Calculated properties

In-Ga-Zn oxide (amorphous, 1:4:1 metal atomic ratio), Ga atom (bonded to 4 O at 1.82 to 1.95 Å), quenched structure 7, no defects / LAK on r2SCAN geometries (remark: such values missed their lab check; a learned potential made the glass) / ⁷¹Ga QCC (C_Q): -17.0 MHz
monoclinic HfO2 [P21/c], Ca on Hf's site next to interstitial H, charge 0, spin 1/2, about C1 symmetry, nucleus: O with 3 Hf at 2.10 to 2.15 Å and 1 O at 2.31 Å, 2.31 Å from the atom with the most spin / DD-PBE0 on HSE06 geometries (remark: this charge is never the stable one) / isotropic part of the ¹⁷O hyperfine tensor: -50.3 MHz / ¹⁷O anisotropic HFCC A_aniso (A∥ = A_iso + 2A_aniso): -54.1 MHz / eQV_zz/h at the ¹⁷O nucleus: -5.19 MHz / N↑ − N↓ in the atom's Voronoi cell: 0.332 electrons
amorphous InGaZnO₄ with a surface OH density of 6.9 nm⁻², band of the bend of OH bonded to Ga and In (mixed with the bend of OH bonded to two Zn; the 4th highest in wavenumber of 4 such; 2 modes per cell) at the reacting site before the step O-SiH2(NEt2)* + H2O → O-SiH2(OH)* + HNEt2 (earlier: SiH2(NEt2)2 binds at O-H and loses NEt2 as HNEt2), supercell cross-section 1.2 nm² / PBEsol (remark: not checked against measurements; one small patch, and a learned potential made the glass) / IIR per cell (E ⊥ surface): 9.5 km/mol
reaction CH₃CH₂I* → C₂H₅* + I* on Ru(0001) precovered with 4.9 C₂H₅ per nm², cell cross-section 1.02 nm^2 / RPBE//rev-vdW-DF2 (remark: the layer has a lower arrangement that the search missed; the program warned about an electronic state; the search may have missed a lower arrangement of the layer; the reactant is unbound in this method, so this means little) / activation energy from the adsorbed reactant: 0.69 eV
4H-SiC, vanadium substitutional on Si paired with a F substitutional on C, 4H polytype, charge 0, spin 1, on the hexagonal site of Si and the quasi-cubic site of C, about Cs symmetry, nucleus: V with 1 F at 1.95 Å and 3 C at 1.99 to 2.01 Å, part of the defect and with the most spin / PBEsol on HSE06 geometries (remark: not checked against measurements) / ⁵¹V quadrupolar coupling constant: -4.57 MHz
clean Si₀.₂₅Ge₀.₇₅(001)(2×1), band of the Si-Si stretch of SiH2 bonded to C and Si (mixed with the motion of the slab's own bonds; one mode per cell) at the reacting site after the step SiH3CH3(g) → SiH2CH3* + H* (at the two atoms of one dimer (bare Si and bare Si)), supercell cross-section 2.5 nm² / r2SCAN+rVV10 (remark: the product may have lower forms) / band position (harmonic approximation): 464 cm^-1
defect complex of an oxygen vacancy and an added nitrogen atom near the a-Al₂O₃/a-InGa₃Zn₂O₈ heterointerface, at a depth of 0.8 Å in amorphous InGa₃Zn₂O₈ from interface 2 / HSE06 (remark: one site in one model; the passivant doesn't stay bonded at the defect; this method missed its lab check) / isotropic 14N hyperfine splitting constant of the atom bearing the most spin density, in the +4 charge state: 47.1 MHz
α-cristobalite SiO₂(101) surface with 4.9 NH₂/nm², band of the N-H stretch of weakly hydrogen-bonded NH2 bonded to Hf and Si (the higher in wavenumber of 2 such; one mode per cell) at the reacting site after the step N-H* + Hf(NEtMe)4 → N-Hf(NEtMe)3* + HNEtMe, supercell cross-section 1.6 nm² / rev-vdW-DF2 (remark: such values missed their lab check in r2SCAN+rVV10; one of several forms of this termination; the product may have lower forms) / band position (harmonic approximation): 3343 cm^-1